DFT results

At the r2SCAN+rVV10 level, one CO2 molecule in amorphous Si36N22C28H54 (SiCN:H, [H] = 39 at.%) (static geometry at the minimum-energy site of one simulation cell, centre 2.13 Å from the closest atom of the guest-free glass, closest contact C···H = 2.25 Å) (remark: the glass is a bond-switching model; for the intact gas, which may also react with the glass) shows an ω_harm of the guest (highest mode, fixed host) of 2400 1/cm, a 2nd largest harmonic wavenumber of the guest species with the host immobilized of 1350 1/cm, an ω_harm of the guest (3rd highest mode, fixed host) of 620 1/cm, a 4th highest harmonic vibrational wavenumber of the guest in the rigid glass of 600 1/cm, a 5th highest harmonic vibrational wavenumber of the guest in the rigid glass of 160 1/cm and a 6th highest harmonic vibrational wavenumber of the guest in the rigid glass of 140 1/cm.
At the r2SCAN+rVV10 level, a free-standing (100) film of 6 cation layers cut from monoclinic (P21/c) ZrO2 (in-plane lattice relaxed, with areas as cut, bare) (remark: not checked against measurements; the k-mesh can miss a band edge) shows a bulk-referenced electron affinity (average of the two surfaces) of 3.64 eV.
According to optB86b-vdW, a parallel bilayer of boron phosphide on MoS2 in AbA Bc stacking (stacking sequence read from the bottom up, capital letters denote anions, lattice-matched by strain) (remark: not checked against measurements) has an absolute VBM position (referenced to the vacuum above) of -5.270 eV and an EC − E_vac,top of -4.435 eV.
At the PBE0-D3(BJ)//ωB97X-D3(BJ) level, the gas-phase ligand exchange via proton transfer Zn(C2H5)2 + CH3CH(CH3)OH → Zn(CH3CH(CH3)O)(C2H5) + C2H6 shows a ΔH_rxn at 298 K of -75.0 kJ mol⁻¹.
At the r2SCAN + a Boltzmann size-effect model level, θ-CuAl2 (I4/mcm) ((001) top surface, current in that plane and perpendicular to [100], single crystal with fully diffuse surfaces) (remark: not checked against measurements; its bulk resistivity comes from a calculation that missed its lab check) shows a ρ_film (5 nm, 295 K) of 18.9 μΩ cm, a ρ_film (10 nm, 295 K) of 12.1 μΩ cm and a ρ_film (20 nm, 295 K) of 8.57 μΩ cm.
According to B3LYP-D4/C-PCM, the aqueous cleavage of the In-N bond of [In(OH)3-NH2]⁻ (a cluster model of InN in an alkali) by water (model with 3 extra explicit waters, bond hydrolysis in pure water) (remark: this method missed its lab check; the metal has fewer neighbors than in many solids, so may react far more easily than its film; the metal may hold too few waters; ωB97M-V's barriers on metals are below measured ones) has a free energy difference at 25 °C between the two points that fix the ωB97M-V barrier (upper minus lower) of 28.4 kJ mol⁻¹.
At the rev-vdW-DF2 level, a substitutional Sc atom in the top layer of Ir(111) shows a height h of Sc above the top atoms of the bare surface of 0.41 Å, a Sc displacement from the ideal lattice site of 0.41 Å, a nearest Sc–Ir separation of 2.79 Å, a Bader charge on Sc of 1.53 e and a max. host atom displacement of 0.05 Å.
According to r2SCAN+rVV10 on rescaled rev-vdW-DF2 geometries, the Ag_Ta defect 4.6 Å below the Ta(110) surface (remark: the same calculation in rev-vdW-DF2 missed its lab check on pure metals) has a substitutional energy of Ag at the Ta site (μ_Ag and μ_Ta from the pure solids) of 0.75 eV.
According to DFT-PBEsol, HfO2:(In,Nb) in the polar Pca2₁ phase, on 6.25% and 6.25% of cation sites respectively (stress-free, one Hf28In2Nb2O64 SQS, monodomain, 1 = long axis, 3 = polarization direction with fluorite as the nonpolar reference) (remark: not checked against measurements) has a piezoelectric tensor component d33 of -2.0 pm/V, a piezoelectric tensor component d31 of -3.9 pm/V, a piezoelectric tensor component d32 of -1.6 pm/V, a piezoelectric tensor component d15 of -3.1 pm/V, a piezoelectric tensor component d24 of 8.0 pm/V and a thin-film piezoelectric coefficient d33,f along c, substrate-clamped of -3.64 pm/V.
At the r2SCAN on r2SCAN+rVV10 geometries level, substitutional In on the Ga site at the 180° domain wall lying in the (10-10) plane of wurtzite GaN (inversion boundary IDB* with zigzag structure, defect with q = 0, periodic wall area 99 Å² per defect) (remark: not checked against measurements) shows a binding energy of the defect to the domain wall, positive for attraction of 0.008 eV and an abs(ΔE) between the two domains of 0.000 eV.
According to ωB97M-V/C-PCM//B3LYP-D4, the aqueous cleavage of the Si-Ge bond of SiH2(GeH3)-GeH3 (a cluster model of SiGe) by OH⁻ with N(CH3)4⁺ (3 further explicit waters, etchant at 1 mol/L, its parts already together, associative path) (remark: this method missed its lab check; a structure keeps a stray imaginary mode; the vibrations don't confirm a saddle; ωB97M-V's barriers for Ge and SiGe are far above those from measured etch rates) has a maximum Gibbs energy rise from the reactants or any minimum to a later transition state at 25 °C of 38.3 kJ mol⁻¹ and a log10 of the reaction rate per bond in 1/s from the Eyring equation at 25 °C with the preassociated etchant complex at 1 M of 6.1.
At the PBE0-D3(BJ)/SMD//B3LYP-D4 level, the rupture of the Zr–O linkage of Zr(OH)3–OSi(OH)3 (a molecular model of zirconium silicate) on reaction with HF in water (extra explicit waters: 3, etchant: 1 M, path: new group binds to the metal first) (remark: this method missed its lab check; includes the metal's uptake of water; the metal may hold too few waters; forms with a further bridge, which can be much lower, were left out) shows a ΔG of the reactant complex vs. separated reactants (25 °C) of -35.5 kJ mol⁻¹, a Gibbs free energy change at 25 °C from the separated reactants to transition state 1 (Zr-F bond-forming step) of 4.0 kJ mol⁻¹, a G(first intermediate) − G(separated reactants) at 25 °C (intermediate with the bond intact and a new non-water group on the metal) of -69.0 kJ mol⁻¹, a free energy of the second transition state (2 hydrogen transfers) with respect to the isolated reactants at 25 °C of -24.3 kJ mol⁻¹, a G_rel of intermediate 2 after coordination of a new non-water ligand to the metal and before bond cleavage (25 °C, reference: separated reactants) of -31.4 kJ mol⁻¹ and a free energy of the third transition state (Zr-O bond breaking) with respect to the isolated reactants at 25 °C of -20.4 kJ mol⁻¹.
According to DFT (r2SCAN), an O atom (bonded to 2 Ga and 2 Zn; 3.87 Å from the defect) at an O vacancy (charge +2; the missing O was bonded to 1 Ga and 3 Zn; nearest metals Zn at 1.8 Å, Ga at 2.0 Å, Zn at 2.8 Å, Zn at 2.8 Å and In at 3.5 Å) in low-density a-InGaZnO4 (ρ = 5.24 g/cm³) (remark: such values missed their lab check; a learned potential made the glass; includes a lasting rearrangement of the glass) has a ¹⁷O quadrupole coupling constant (C_Q) of 2.68 MHz and an asymmetry parameter of the nuclear quadrupole interaction of 0.62.
At the r2SCAN-D4//ωB97X-D3(BJ) level, e + SiH2(NiPr2) → H + SiH(NiPr2)+ + 2e (dissociative ionization, gas phase) (remark: not checked against measurements) shows a thermochemical threshold at 0 K of 9.76 eV.
According to B2GP-PLYP-D3(BJ)//ωB97X-D3(BJ), the unimolecular decomposition of WF2(NH2)(g) to WF(NH2)(g) and F(g) (remark: not checked against measurements; a ground state's spin is unsure) has a bond dissociation energy (BDE) at 0 K of 5.77 eV.
According to transition-state theory on r2SCAN-D4//PBE0-D3(BJ), the gas-phase reaction W(NtBu)2(OiPr)2 → W(NtBu)2(OH)(OiPr) + propene (remark: not checked against measurements) has a log10 of the first-order rate coefficient at the high-pressure limit, in s⁻¹, at 200 °C of -11.4, a log10 of the first-order rate coefficient at the high-pressure limit, in s⁻¹, at 300 °C of -7.0 and a log10 of the first-order rate coefficient at the high-pressure limit, in s⁻¹, at 400 °C of -3.8.
At the DFT (r2SCAN) level, a Zn atom (bonded to 4 O; to 5 O without the defect; 3.53 Å from the defect) at interstitial H (charge -1; as a hydroxyl; nearest metals Ga at 2.5 Å, In at 2.6 Å, In at 2.7 Å, Ga at 2.8 Å and In at 3.1 Å) in amorphous In-Ga-Zn-O (In:Ga:Zn = 4:1:1) (remark: such values missed their lab check; a learned potential made the glass; metals trap two of the electrons, and in HSE06 such forms are almost never as stable as charge +1; includes a lasting rearrangement of the glass) shows a ⁶⁷Zn quadrupole coupling constant (C_Q) of -30.0 MHz and an asymmetry parameter of the nuclear quadrupole interaction of 0.17.
At the rev-vdW-DF2//r2SCAN+rVV10 level, the reaction O(surface) + F2(g) → 2 F(surface) + 1/2 O2(g) on initially bare α-Al2O3(0001), after replacing 2.9 O per nm² by 2 F each (1.37 nm² cell) (remark: not checked against measurements) shows a mean ΔE_rxn from zero up to this coverage of -5.74 eV.
According to HSE06 (partly with r2SCAN force constants) + T-matrix and Boltzmann transport, carbon-site zinc in 4H-SiC (P6_3mc) (4H structure, defect on C_h with net charge +1 and 3 unpaired electrons, carrier scattering not included, mean over crystal directions) (remark: the same calculation in r2SCAN missed its lab check on dopants that give free carriers; the defect's scattering is probably a little low; leaves out scattering by the defect's spin or reorientation; from a small supercell, whose images affect the defect strongly) has a phononic thermal conductivity at 300 K with 1 × 10¹⁷ defects per cubic centimeter of 466 W m⁻¹ K⁻¹, a κL at 300 K with 1 × 10¹⁸ defects/cm³ of 435 W m⁻¹ K⁻¹, a lattice heat conductivity for 1 × 10¹⁹ defects per cubic centimeter at 300 K of 340 W m⁻¹ K⁻¹ and a lattice thermal conductivity at 300 K for a defect concentration of 1 × 10²⁰ cm⁻³ of 174 W m⁻¹ K⁻¹.
According to r2SCAN-D4//ωB97X-D3(BJ), gaseous VCl3(SMe) (name: trichloro(methanethiolato)vanadium) (remark: not checked against measurements) has an ionisation energy (vertical) of 8.37 eV, an adiabatic ionization potential of 8.30 eV, a vertical first electron affinity of 2.52 eV, an adiabatic electron affinity (EA_a) of 3.00 eV and a vertical detachment energy (VDE) of the anion of 3.28 eV.
According to optB88-vdW//r2SCAN+rVV10, an inhibitor layer of aniline (bound by aniline → C6H6N* + H*, opening a bond of the surface) on OH/H-terminated Si(100)-(2×1) (one of each per dimer, all OH on the same side of the dimer row) (lateral cell area: 1.18 nm²) (remark: r2SCAN+rVV10 missed its lab check on layers' densities and losses; this layer may not form) has a reaction energy per molecule for raising the grafting density from 0 to 0.8 nm⁻² of -0.94 eV, a reaction energy per molecule for raising the grafting density from 0.8 to 1.7 nm⁻² of -1.15 eV, a reaction energy per molecule for raising the grafting density from 1.7 to 2.5 nm⁻² of -0.77 eV and a reaction energy per molecule for raising the grafting density from 2.5 to 3.4 nm⁻² of 0.20 eV.
According to DFT-PBEsol, Gd-doped polar orthorhombic HfO2 (Pca2₁) with Gd on 6.25% of cation sites and charge-compensating vacancies on 1.56% of O sites ((001) film, -2% biaxial strain, Hf30Gd2O63 SQS cell, single domain, axis 1 = long axis, axis 3 ∥ P (fluorite reference)) (remark: not checked against measurements) has an elastic tensor component C44 of 88 GPa, an elastic tensor component C55 of 89 GPa and an elastic tensor component C66 of 132 GPa.
At the DFT (r2SCAN) level, hafnium-site scandium in o-HfO2 (Pca2_1) shows a Q_Bader(Sc), q = +1 of 2.11 e and a Q_Bader(Sc), q = -1 of 2.14 e.
According to transition-state theory on ωB97M-V//r2SCAN+rVV10, the reaction Mo(PhEt)(PhEt·H)* + H2 → MoH(PhEt)(PhEt·H)* + H* (with that H on an atom that held the fragment) on amorphous SiO2 with 4.1 OH per nm², carrying the product of O-H* + Mo(PhEt)2 → O-Mo(PhEt)(PhEt·H)* (cell footprint 1.45 nm², gas pressure set to 10 Pa) (remark: not checked against measurements; a lower path may exist; a structure isn't fully relaxed; one patch of a glass that a learned potential made; the precursor's own reaction is doubtful; the saddle covers only part of the step; the slab has a lower form) has an Arrhenius activation energy for reaction from the adsorbed state (250 °C) of 1.12 eV, a log10 of the surface reaction rate constant relative to the adsorbed state, k in s⁻¹, T = 250 °C of 0.5 and a log10 of the one-way (forward) rate per site in s⁻¹ at 250 °C, with no reverse reaction of -7.1.